| Crystal | Symmetry | System | Theory | Remark | Result |
|---|---|---|---|---|---|
| diamond (carbon) | - | aluminum–boron complex (Al$_\text{C}$–B$_\text{C}$), charge -1, spin 1/2, about C3v symmetry, nucleus: C with 1 B at 1.54 Å and 3 C at 1.54 Å, 1.54 Å from the atom with the most spin, mean of 3 alike | PBEsol on HSE06 geometries | - | carbon-13 contact hyperfine coupling -8.68 MHz; anisotropic ¹³C HFC A$_{aniso}$ (A∥ = A$_{iso}$ + 2A_aniso) 2.97 MHz; spin-up minus spin-down electron count in the atom's Voronoi cell 0.023 electrons |
| gas-phase dissociative electron attachment e⁻ + IrCp(CO)(thf) → IrCp(CO)⁻ + THF | - | thf: tetrahydrofuran | B2GP-PLYP-D3(BJ)//ωB97X-D3(BJ) | not checked against measurements | thermochemical threshold at 0 K -0.42 eV |
| GaSb (F-43m) with B replacing 3.12% of the Ga atoms (5.5×10²⁰ cm⁻³) | - | periodic neutral dopants, pristine r2SCAN+rVV10 cell | r²SCAN | not checked against measurements | calculated energy gap change attributable purely to doping-induced lattice strain 0.100 eV |
| amorphous In-Ga oxide (In:Ga = 3:1) | - | O atom (bonded to 3 In and 1 Ga at 1.86 to 2.39 Å), defect-free, quenched sample 7 | LAK on r2SCAN geometries | such values missed their lab check; a learned potential made the glass | ¹⁷O C_Q -3.84 MHz |
| amorphous SiO2 with 4.1 OH per nm² | - | band of the torsion of OH bonded to Si (mixed with the motion of the slab's own bonds; skeletal bend at Si bonded to four O; one mode per cell) at the reacting site before the step O-H* + (O)2Hf(NEtMe)2* → (O)3Hf(NEtMe)* + HNEtMe (earlier: Hf(NEtMe)4 binds at O-H and loses NEtMe as HNEtMe, then the grafted group loses NEtMe as HNEtMe to another O-H), 1.5 nm² cell | rev-vdW-DF2 | not checked against measurements; one small patch, and a learned potential made the glass; less sure, as it couples to atoms that were held | per-cell infrared absorption intensity for light polarized normal to the surface 9.1 km/mol |
| GaN | P63mc | cleavage through a sheet of B on Ga sites in the (10-10) plane, wurtzite structure, 1.51 B per nm² or 1 per 4 primitive cells of the plane, neutral cell, cut between atomic planes 1.84 Å apart, with Ga and N outermost on both sides, with B on the relaxed surface after cleaving | r²SCAN | - | QTAIM atomic charge q(B) 2.18 e; closest B-N contact 1.41 Å; z(B) − z(topmost host atom) -0.55 Å |
| hydroxylated wurtzite ZnO(0001), with 5.6 bridging OH per nm² | - | C atom (in C4H12GaN2; bonded to 3 H and N; C-N 1.47 Å; one of 2 alike) of the adsorbed product of the step O-H* + Ga(NMe2)3 → O-Ga(NMe2)2* + HNMe2, coverage 0.92 per nm² | PBEsol ΔSCF on r2SCAN+rVV10 geometries | its lab check passed, but had no case like this; the slab has an unscreened polarization field; the slab's own field lowers the top's lines by roughly 0.2 eV against the substrate's; the product may have lower forms | C 1s BE (vs. E$_{vac}$ of the adsorbate-free surface, one-point calibration to experiment) 288.77 eV |
| CO2 adsorbed on Rh(211) precovered with 7.5 O per nm² | - | 1.07 nm² cell | optB88-vdW//rev-vdW-DF2 | the same calculation in rev-vdW-DF2 missed its lab check on clean surfaces; it binds differently on the clean surface | change in E$_{ads}$ with respect to the pristine surface (positive = less strongly bound) 0.29 eV |
| bare Cu2O(111) | - | reaction Cu(CF3COO)* + H* (on O) → Cu vacancy holding 1 H + Cu(CF3COO)(g) at a top Cu atom (originally bonded to 1 O), 1.24 nm² cell | rev-vdW-DF2//r2SCAN+rVV10 | not checked against measurements; its electronic state is in doubt | energy change on desorption of the etch product 3.47 eV |
| (110) face of bare tantalum | - | ordered monolayer of the sulfonic acid C18H38O3S (R-SO3H → RSO3* + ½ H2, R = octadecyl), molecular coverage 5.21 nm⁻², 2 per periodic cell | optB88-vdW on rev-vdW-DF2 geometries | not checked against measurements | energy of reaction per attached molecule starting from the unfunctionalised substrate and the gas (negative if downhill) -4.63 eV |
| wurtzite aluminium nitride | - | boron–hafnium complex (B$_\text{Al}$–Hf$_\text{Al}$), charge 0, spin 1/2, about C1 symmetry, nucleus: B with 4 N at 1.58 to 1.71 Å, part of the defect, 3.16 Å from the atom with the most spin | HSE | - | ¹¹B quadrupolar coupling constant C$_Q$ -0.61 MHz; asymmetry parameter of the electric-field-gradient (EFG) tensor 0.88; spin-up minus spin-down electron count in the atom's Voronoi cell 0.030 electrons; PAW-sphere s spin population of the atom 0.011 electrons; p-projected spin magnetization within the atom's PAW sphere 0.018 electrons |
| clean p(2×2)-reconstructed Si$_{0.5}$Ge$_{0.5}$(100) surface with asymmetric dimers | - | F atom (bonded to Si of the surface; one of 2 alike) of reacted F2 (split into 2 × F (on Si)), surface coverage 0.82 nm⁻² | r2SCAN ΔSCF on r2SCAN+rVV10 geometries | one random arrangement of the alloy; other products may be lower | F 1s BE (vs. E$_{vac}$ of the adsorbate-free surface, one-point calibration to experiment) 690.08 eV |
| HfO2 | Pca21 | N on O's site, on the O site with 4 Hf neighbours at a mean 2.18 Å, net spin 0 μB at charge +5 and 1 μB at charge +4, in a metastable form at charge +4 | HISS | it has rearranged away from the named sites; one charge is never the lowest (negative U); an unsure charge correction; a lower structure may be missing; such barriers missed their lab check, and real ones can be far lower | Marcus barrier for electron capture in charge state +5 0.14 eV; classical hole trapping barrier from configuration-coordinate potential energy curves, defect charge +4 before capture 2.23 eV; Marcus barrier for hole capture in charge state +4 1.42 eV |
| gas-phase protolysis Ir(EtCp)(CO)2 + N2H4 → Ir(NH2NH)(CO)2 + EtCpH | - | EtCpH: 1-ethylcyclopentadiene | ωB97X-D3(BJ) | - | activation entropy ΔS‡ at 298 K and 1 bar for the singlet pathway from isolated reactants -171.4 J/(mol K); ZPE contribution to ΔH‡ relative to the separated reactants on the singlet surface -4.8 kJ/mol |
| a-In-Zn-O (cation ratio In:Zn = 1:2) | - | O atom (bonded to 2 In and 2 Zn; to 1 In and 3 Zn without the defect; 3.03 Å from the defect) at an O vacancy with one H 3.9 Å away (charge -1; as H on metal; the missing O was bonded to 1 In and 3 Zn; the metals nearest to the vacant site are In at 1.7 Å, Zn at 1.8 Å, In at 2.4 Å, In at 2.5 Å and Zn at 3.2 Å) | r²SCAN | such values missed their lab check; a learned potential made the glass; it may ionize in a larger cell; metals trap two of the electrons, and in HSE06 such forms are almost never as stable as charge +1; includes a lasting rearrangement of the glass | ¹⁷O C_Q 2.75 MHz; EFG tensor asymmetry 0.58 |
| bare, unpassivated (-111) surface of the monoclinic polymorph of ZrO$_2$ | - | C atom (bonded to 3 F and C; one of 2 alike) of intact adsorbed hexafluoroacetylacetone (enol), surface coverage 0.75 nm⁻² | r2SCAN ΔSCF on r2SCAN+rVV10 geometries | not checked against measurements; at best metastable, as a reacted form is lower | core-level C 1s binding-energy shift relative to C bonded to 3 F and C in gaseous Hhfac, a mean over 2 such atoms -1.65 eV; initial-state part of the C 1s shift (relative to C bonded to 3 F and C in gaseous Hhfac, a mean over 2 such atoms) -0.50 eV; final-state (screening) part of the C 1s shift (relative to C bonded to 3 F and C in gaseous Hhfac, a mean over 2 such atoms) -1.15 eV |